Simulation summary

r²SCAN gives the second variant of the Σ17(530) grain boundary in copper with oxygen occupying interstice 1 a segregation energy per defect of -1.02 eV, a grain boundary energy (GBE) of 0.869 J m-2, a volume expansion per unit boundary area of 0.628 Å and a specific resistance AR of 0.5017 fΩ m².
PET-MAD (a learned potential) gives the Cu Σ11(332) GB with a loose-site vacancy a segregation energy per defect of -0.0600 eV, a grain boundary energy (GBE) of 1.37 J m-2 and a volume expansion per unit boundary area of 0.594 Å.
PET-MAD (a learned potential, grain ang: 12.5, relaxed ang: 8) gives a Σ13(134) grain boundary in copper with one carbon atom occupying interstice 1 and another replacing the host atom at the compressed site a segregation energy per defect of -1.09 eV, a grain boundary energy (GBE) of -0.161 J m-2 and a volume expansion per unit boundary area of 0.527 Å.
PET-MAD (a learned potential) predicts that a (31-40) grain boundary in Ru with C at interstitial site 2 and vacancies at both the expanded site and the compressed site has a segregation energy per defect of -0.827 eV, a grain boundary energy (GBE) of 2.33 J m-2 and a volume expansion per unit boundary area of 0.710 Å.
PET-MAD (a learned potential) predicts that a Σ13(134) Mo grain boundary with C and O at interstitial sites 1 and 3, respectively has a segregation energy per defect of -1.77 eV, a grain boundary energy (GBE) of -0.491 J m-2 and a volume expansion per unit boundary area of 0.484 Å.
r2SCAN (our DFT code, relaxing) gives the Mo Σ5(310) GB with C inserted into cavity 3 a segregation energy per defect of -2.44 eV, a volume expansion per unit boundary area of 0.421 Å and a specific resistance AR of 1.729 fΩ m².
PET-MAD (a learned potential) gives a (11-23) grain boundary in ruthenium with sulfur occupying interstice 2 and replacing the host atom at the compressed site a segregation energy per defect of -0.947 eV and a volume expansion per unit boundary area of 1.05 Å.
r²SCAN predicts that the H-decorated Ir Σ3(111) grain boundary (interstices 2 and 3 both occupied, 2-fold cell) has a segregation energy per defect of -0.448 eV, a grain boundary energy (GBE) of -0.946 J m-2 and a volume expansion per unit boundary area of 0.604 Å.
PET-MAD (a learned potential) predicts that a Σ3(111) grain boundary in W with S at interstitial site 1 has a segregation energy per defect of -3.11 eV and a volume expansion per unit boundary area of 0.917 Å.
PET-MAD (a learned potential) predicts that a Σ = 13 (510) copper grain boundary with S inserted into interstice 3 has a segregation energy per defect of -1.06 eV, a grain boundary energy (GBE) of 0.41 J m-2 and a volume expansion per unit boundary area of 0.742 Å.
PET-MAD (a learned potential) gives a Σ3(112) grain boundary in Mo with O in hole 2 and O for its tight atom, in a 2-fold cell a segregation energy per defect of -1.94 eV, a grain boundary energy (GBE) of -1.97 J m-2 and a volume expansion per unit boundary area of 0.676 Å.
PET-MAD (a learned potential) predicts that a Σ5(310) grain boundary in W with B in hole 1, in a 2-fold cell has a segregation energy per defect of -4.14 eV, a grain boundary energy (GBE) of 0.0586 J m-2 and a volume expansion per unit boundary area of 0.413 Å.
PET-MAD (a learned potential) gives a Σ3(111) grain boundary in Ir with Cl at interstitial site 1 a segregation energy per defect of -2.56 eV and a volume expansion per unit boundary area of 2.42 Å.
PET-MAD (a learned potential) predicts that a Σ17(530) grain boundary in W with S in hole 1 and Cl for its tight atom has a segregation energy per defect of -2.98 eV, a grain boundary energy (GBE) of -0.799 J m-2 and a volume expansion per unit boundary area of 1.37 Å.
PET-MAD (a learned potential) gives the Cl/S co-substituted (101̄3) GB in Ru (S at the small-Voronoi-volume site, Cl at the large-Voronoi-volume site) a segregation energy per defect of -0.86 eV and a volume expansion per unit boundary area of 1.39 Å.
LDA (Quantum ESPRESSO, on a learned potential's structure) predicts that a (10-12) grain boundary in ruthenium with oxygen occupying interstitial position 1 has a segregation energy per defect of -2.01 eV and a grain boundary energy (GBE) of -0.817 J m-2.
r²SCAN gives a Σ = 5 (310) molybdenum grain boundary modeled in a 3-fold cell with sulfur segregated to the spacious substitutional site a segregation energy per defect of -1.68 eV, a grain boundary energy (GBE) of 1.26 J m-2, a volume expansion per unit boundary area of 0.532 Å and a specific resistance AR of 0.8576 fΩ m².
r²SCAN gives a Σ3(111) grain boundary in W with H in hole 1 a segregation energy per defect of -1.12 eV, a grain boundary energy (GBE) of 1.58 J m-2, a volume expansion per unit boundary area of 0.385 Å and a specific resistance AR of 1.402 fΩ m².
PET-MAD (a learned potential, grain ang: 18, relaxed ang: 14) predicts that the Σ11(113) Cu GB with co-segregated C (interstitial position 2) and S (large-volume substitutional site) in a 4-fold cell has a segregation energy per defect of -0.151 eV, a grain boundary energy (GBE) of 0.232 J m-2 and a volume expansion per unit boundary area of 0.565 Å.
PET-MAD (a learned potential) predicts that a (20-21) ruthenium grain boundary decorated with sulfur in interstice 1 and oxygen in interstice 3 has a segregation energy per defect of -0.953 eV, a grain boundary energy (GBE) of -0.45 J m-2 and a volume expansion per unit boundary area of 0.824 Å.
r2SCAN (our DFT code, on a learned potential's structure, mesh ang: 32) gives a Σ3(111) grain boundary in Mo with O in hole 1 and S in hole 3 and its roomy atom taken out a segregation energy per defect of -2.45 eV and a grain boundary energy (GBE) of -1.88 J m-2.
PET-MAD (a learned potential) gives a (10-15) grain boundary of ruthenium whose interstitial holes 1 and 2 are both filled by B a segregation energy per defect of -1.99 eV, a grain boundary energy (GBE) of -0.229 J m-2 and a volume expansion per unit boundary area of 0.425 Å.
r2SCAN (VASP, on a learned potential's structure, coarse mesh) gives a (20-23) grain boundary in Ru with a vacancy at the tight site a segregation energy per defect of -2.58 eV and a grain boundary energy (GBE) of 2.01 J m-2.
PET-MAD (a learned potential, grain ang: 18, relaxed ang: 13) predicts that a Σ11(113) grain boundary in Ir with S for its roomy atom, in a 3-fold cell has a segregation energy per defect of -0.437 eV and a volume expansion per unit boundary area of 0.555 Å.